Simulation summary

When Mo2Ru (space group Fd-3m) is calculated with WC, the electronic density of states near the Fermi level (within about 0.4 eV) is 0.743 states/eV per atom.
When Co2PdPt5 (space group I4/mmm) is calculated with r²SCAN, the electronic density of states near the Fermi level (within about 0.4 eV) is 0.809 states/eV per atom, the DOS spin polarization near E_F is -22.33 %, the max. Γ phonon freq. (computed cell) is 236.4 cm-1 and the maximum site-projected spin moment is 2.278 μ_B.
When Hf3Ti6CN2 (space group C2/m) is calculated with SCAN+rVV10, the electronic density of states near the Fermi level (within about 0.4 eV) is 0.608 states/eV per atom.
We ran PBEsol+D3 on Mg2AgZn2Hg (space group C2/m) and found that its electronic density of states near the Fermi level (within about 0.4 eV) is 0.274 states/eV per atom.
When NbVRh4Sn2 (space group Cmmm) is calculated with PBEsol (remark: not the ground state), the electronic density of states near the Fermi level (within about 0.4 eV) is 0.711 states/eV per atom, the DOS spin polarization near E_F is 35.51 %, the shear modulus (VRH average) is 82.28 GPa, the isotropic Young's modulus in the Voigt–Reuss–Hill (VRH) scheme is 218.9 GPa, the max. Γ phonon freq. (computed cell) is 256.7 cm-1 and the maximum site-projected spin moment is 1.433 μ_B.
When CdO (space group P3221) (on the lattice of HgO) is calculated with LDA, the electronic density of states near the Fermi level (within about 0.4 eV) is 0.228 states/eV per atom.
We ran BEEF-vdW on Pt4Pd6LiCu (space group I4/mmm) and found that its electronic density of states near the Fermi level (within about 0.4 eV) is 1.386 states/eV per atom.
We ran r²SCAN on ZrGeSb (space group P4/nmm) and found that its electronic density of states near the Fermi level (within about 0.4 eV) is 0.326 states/eV per atom and its max. Γ phonon freq. (computed cell) is 211.3 cm-1.
We ran HSE06 on ordered Sr1.5Ca1.5Ag2Zn (space group C2/m) and found that its electronic density of states near the Fermi level (within about 0.4 eV) is 0.657 states/eV per atom and its max. Γ phonon freq. (computed cell) is 152.5 cm-1.
When Sr2LaRu3O9 (space group P-3m1) is calculated with PBEsol, the electronic density of states near the Fermi level (within about 0.4 eV) is 0.596 states/eV per atom, the DOS spin polarization near E_F is -17.88 %, the max. Γ phonon freq. (computed cell) is 727.6 cm-1 and the maximum site-projected spin moment is 0.822 μ_B.
When ZrSc7Sb4 (space group I-42m) is calculated with r2SCAN+SOC, the electronic density of states near the Fermi level (within about 0.4 eV) is 0.781 states/eV per atom.
When SrMg2AuAg (space group Fmm2) is calculated with LDA, the electronic density of states near the Fermi level (within about 0.4 eV) is 0.494 states/eV per atom.
We ran PBEsol on In4BiSb2Se (space group I-42m) and found that its electronic density of states near the Fermi level (within about 0.4 eV) is 0.291 states/eV per atom, its shear modulus (VRH average) is 10.43 GPa, its isotropic Young's modulus in the Voigt–Reuss–Hill (VRH) scheme is 28.68 GPa, its c11 is 49.95 GPa, its c12 is 33.25 GPa and its c13 is 32.59 GPa.
We ran HISS on Hf6CNO (space group P312) and found that its electronic density of states near the Fermi level (within about 0.4 eV) is 0.489 states/eV per atom and its enthalpy of mixing ΔH_mix from the P-31m end members Hf6N2O and Hf6C2O is 0.538 meV per atom.
We ran r2SCAN+rVV10 on CuBi2CrO6 (space group C2/m) and found that its electronic density of states near the Fermi level (within about 0.4 eV) is 0.247 states/eV per atom, its DOS spin polarization near E_F is 96.02 % and its maximum site-projected spin moment is 1.976 μ_B.
We ran r2SCAN+rVV10 on ordered TaSi0.75Ge0.25S (space group I-42m) and found that its electronic density of states near the Fermi level (within about 0.4 eV) is 0.382 states/eV per atom.
We ran r²SCAN on HfIn2Pt2 (space group C2/m) and found that its electronic density of states near the Fermi level (within about 0.4 eV) is 0.315 states/eV per atom, its max. Γ phonon freq. (computed cell) is 185.4 cm-1 and its enthalpy of mixing ΔH_mix from the P-3m1 end members Hf3Pt2 and In3Pt2 is -103.7 meV per atom.
We ran PBEsol on Nb2Ni (space group Fmmm) and found that its electronic density of states near the Fermi level (within about 0.4 eV) is 0.852 states/eV per atom and its max. Γ phonon freq. (computed cell) is 259.7 cm-1.
We ran r²SCAN on Fe3S4 (space group Fd-3m) (P = 5 GPa) (remark: doubtful: the run may have ended in a false, metastable or unconverged electronic or spin state) and found that its electronic density of states near the Fermi level (within about 0.4 eV) is 0.685 states/eV per atom, its DOS spin polarization near E_F is -77.37 % and its maximum site-projected spin moment is 2.768 μ_B.
We ran WC on Pt4Pd6LiAu (space group I4/mmm) and found that its electronic density of states near the Fermi level (within about 0.4 eV) is 1.274 states/eV per atom.
When HfW2C2 (space group C2/m) is calculated with rVV10, the electronic density of states near the Fermi level (within about 0.4 eV) is 0.421 states/eV per atom.
We ran HSE06 on La2AlPtGe2 (space group Pc) and found that its electronic density of states near the Fermi level (within about 0.4 eV) is 0.456 states/eV per atom and its enthalpy of mixing ΔH_mix from the I41md end members LaAlGe and LaPtGe is 16.95 meV per atom.
We ran r2SCAN+rVV10 on ScMnFeCo3 (space group R3m) and found that its electronic density of states near the Fermi level (within about 0.4 eV) is 0.650 states/eV per atom, its DOS spin polarization near E_F is -58.27 %, its maximum site-projected spin moment is 3.826 μ_B and its enthalpy of mixing ΔH_mix from the F-43m end members ScMnFe4 and ScMnCo4 is -53.29 meV per atom.
We ran r²SCAN on Mo2WRu3Ni6 (space group C2/m) and found that its electronic density of states near the Fermi level (within about 0.4 eV) is 0.832 states/eV per atom, its max. Γ phonon freq. (computed cell) is 255.7 cm-1 and its enthalpy of mixing ΔH_mix from the P4/mmm end members WRuNi2 and MoRuNi2 is -0.709 meV per atom.
When ordered Ga0.5Al1.5NAs (space group Cmm2) is calculated with SCAN+rVV10, the electronic density of states near the Fermi level (within about 0.4 eV) is 0.137 states/eV per atom.
When Sc2Ni3Rh3B4 (space group Cmmm) is calculated with HISS, the electronic density of states near the Fermi level (within about 0.4 eV) is 0.246 states/eV per atom, the shear modulus (VRH average) is 133.4 GPa, the isotropic Young's modulus in the Voigt–Reuss–Hill (VRH) scheme is 337.4 GPa, the max. Γ phonon freq. (computed cell) is 791.4 cm-1, the Poisson's ratio from the Hill-averaged bulk and shear moduli is 0.264 and the longitudinal sound speed in the polycrystalline material is 7.430 km/s.
We ran r2SCAN+SOC on Ta3ZrTi2N6 (space group P4/mmm) and found that its electronic density of states near the Fermi level (within about 0.4 eV) is 0.421 states/eV per atom.
When HfTa2Mo3C6 (space group P4/mmm) is calculated with HISS, the electronic density of states near the Fermi level (within about 0.4 eV) is 0.341 states/eV per atom.
When AlB2-type MnB2 (space group P6/mmm) is calculated with r2SCAN+SOC, the electronic density of states near the Fermi level (within about 0.4 eV) is 0.143 states/eV per atom, the maximum site-projected spin moment is 3.037 μ_B and the maximum magnitude of the site-projected orbital moment is 0.005 μ_B. As measured, it has an ordered moment of 2.6 μB (for Mn, 77 K).
When TaIr2Au (space group Immm) is calculated with PBEsol, the electronic density of states near the Fermi level (within about 0.4 eV) is 0.644 states/eV per atom and the max. Γ phonon freq. (computed cell) is 173.5 cm-1.
When ZrCu2Ni2Ga (space group Imm2) is calculated with r²SCAN, the electronic density of states near the Fermi level (within about 0.4 eV) is 0.561 states/eV per atom and the max. Γ phonon freq. (computed cell) is 366.8 cm-1.
When AlB2-type ZrB2 (space group P6/mmm) is calculated with HISS, the electronic density of states near the Fermi level (within about 0.4 eV) is 0.090 states/eV per atom.